Calculated properties

r2SCAN with spin–orbit coupling predicts that Cs2LiIrH6 (No. 164) has a VB spin splitting of 0.00 meV, a VB spin-splitting coefficient α of 0.00 eV Å, a spin splitting of the conduction band of 0.00 meV and a spin-splitting coefficient α_CB of 0.00 eV Å.

r2SCAN with spin–orbit coupling gives Rb2KWO3F3 (Fmm2) a VB spin splitting of 0.00 meV, a spin splitting of the conduction band of 7 meV and a spin-splitting coefficient α_CB of 0.07 eV Å.

r2SCAN with spin–orbit coupling predicts that CsBiSiO4 (No. 11) has a VB spin splitting of 0.00 meV, a VB spin-splitting coefficient α of 0.00 eV Å, a spin splitting of the conduction band of 0.00 meV and a spin-splitting coefficient α_CB of 0.00 eV Å.

r2SCAN with spin–orbit coupling predicts that NaTaO2 (No. 194) has a VB spin splitting of 0.00 meV, a VB spin-splitting coefficient α of 0.00 eV Å, a spin splitting of the conduction band of 0.00 meV and a spin-splitting coefficient α_CB of 0.00 eV Å.

r2SCAN with spin–orbit coupling gives ordered RbI0.5Br0.375Cl0.125 (No. 166) a VB spin splitting of 0.00 meV, a VB spin-splitting coefficient α of 0.00 eV Å, a spin splitting of the conduction band of 0.00 meV and a spin-splitting coefficient α_CB of 0.00 eV Å.

r2SCAN with spin–orbit coupling gives Fr2VSeS2 (C2/m) a VB spin splitting of 0.00 meV, a VB spin-splitting coefficient α of 0.00 eV Å, a spin splitting of the conduction band of 0.00 meV and a spin-splitting coefficient α_CB of 0.00 eV Å.

r2SCAN with spin–orbit coupling predicts that Sr2Zr7O16 (No. 148) has a VB spin splitting of 0.00 meV, a VB spin-splitting coefficient α of 0.00 eV Å, a spin splitting of the conduction band of 0.00 meV and a spin-splitting coefficient α_CB of 0.00 eV Å.

r2SCAN with spin–orbit coupling predicts that AuScS2 (No. 13) has a VB spin splitting of 0.00 meV, a VB spin-splitting coefficient α of 0.00 eV Å, a spin splitting of the conduction band of 0.00 meV and a spin-splitting coefficient α_CB of 0.00 eV Å.